| compound | space group | system | method | remark | result |
|---|---|---|---|---|---|
| BiIn3Te6 | - | 2D slab | HSE06 | - | calculated widest gap near the Fermi level 0.570 eV; calculated gap between filled and empty levels 0.570 eV |
| La3Cu4Al2In2 | Fmm2 | - | TM | doubtful: it includes the strain energy of another functional's geometry | energy of mixing from La3Cu4Al4 and La3Cu4In4 in the I-43m structure 5.239 meV/atom |